First-principles data

When Be5Mn2Cr2S9 (space group I-4m2) is calculated with r2SCAN, the density is 2.98 g/cm³, the energy above the convex hull of competing phases is 55 meV atom⁻¹ and the cohesive energy is 4.36 eV/atom. When BaLaFe2O6 (space group Fm-3m) is calculated with r2SCAN, the computed E_g is 0.00 eV.